At the rev-vdW-DF2//r2SCAN+rVV10 level, the etch step (*NH)(*O)2SiF + HF(g) + HF(g) → (*O)2SiF2···*NH2 + HF(g) (HF adding across the Si-N back bond, with a second HF as the proton's relay; NH in place of one of the site's O neighbours) on α-cristobalite SiO2(101) with 4.9 ≡Si-OH per nm² (one OH per surface Si bearing it) (1.63 nm^2 surface supercell) (remark: not checked against measurements; a better way to the gas may need less) shows a desorption energy of the product molecule of 0.57 eV.